TiC [Fm-3m], Sn replacing Ti by RPBE on r²SCAN geometries (remark: not checked against measurements) => solution energy of Sn relative to bulk Sn and bulk Ti 6.38 eV
PtAl2 [Fm-3m], I trapped at a vacancy of Pt, I next to 8 Al, including the vacancy's formation, I taken from HI with release of H2, removed Pt referred to the pure element by PBEsol on rescaled r²SCAN geometries (remark: not checked against measurements) => energy of solution ΔE_sol (ZPE not included) 3.07 eV, zero-point-corrected dissolution energy (zero-point term from r²SCAN) 3.07 eV
MoP [P-6m2], Os interstitial by optB86b-vdW on r²SCAN geometries (remark: not checked against measurements) => heat of solution of Os from bulk osmium 6.61 eV
V2N [P-31m], Na on V's site by PBEsol on r²SCAN geometries (remark: not checked against measurements) => solution energy of Na relative to bulk Na and bulk V 3.69 eV
TiN [Fm-3m], Rh replacing N, element-rich limits at μi = μi(pure element) or where a vacancy formation energy reaches zero, other compounds neglected by PBEsol on r²SCAN geometries (remark: not checked against measurements) => heat of solution of bulk rhodium at the Ti-rich limit 4.24 eV, heat of solution of bulk rhodium at the N-rich limit 6.77 eV
Ti2AlN [P63/mmc], Zn replacing Al by optB86b-vdW on r²SCAN geometries (remark: not checked against measurements) => solution energy of Zn relative to bulk Zn and bulk Al 0.52 eV
ScAl [Pm-3m], Be on Al's site, rich limits set by the pure elements or spontaneous vacancies, ignoring other compounds by optB86b-vdW on r²SCAN geometries (remark: not checked against measurements) => heat of solution of bulk beryllium at the Sc-rich limit -0.19 eV, heat of solution of bulk beryllium at the Al-rich limit 0.76 eV
interstitial Ag in amorphous ZrSiO4, total charge -1, EF halfway between the band edges, sample mean over cells with the metal at each cell's lowest-energy site by PBEsol on r²SCAN geometries (remark: not checked against measurements; a learned potential made the glass) => incorporation energy with respect to bulk Ag 3.37 eV, solution energy with a gas-phase Ag atom as reference 0.28 eV
IrO2 [P42/mnm], Ag interstitial by PBEsol on r²SCAN geometries (remark: not checked against measurements) => heat of solution of Ag from bulk silver 5.86 eV
interstitial Ru in amorphous WO3, total charge +4, EF halfway between the band edges, sample mean over cells with the metal at each cell's lowest-energy site by HSE06 on r²SCAN geometries (remark: not checked against measurements; a learned potential made the glass; the glass settled further in some cells) => solution energy with a gas-phase Ru atom as reference -7.97 eV
ZrN [Fm-3m], In replacing N, element-rich limits at μi = μi(pure element) or where a vacancy formation energy reaches zero, other compounds neglected by optB86b-vdW on r²SCAN geometries (remark: not checked against measurements) => heat of solution of bulk indium at the Zr-rich limit 6.78 eV, heat of solution of bulk indium at the N-rich limit 9.60 eV
MoC [P-6m2], In replacing C by PBEsol on r²SCAN geometries (remark: not checked against measurements) => defect formation energy of dissolved In, carbon chemical potential from diamond, In from its bulk 9.21 eV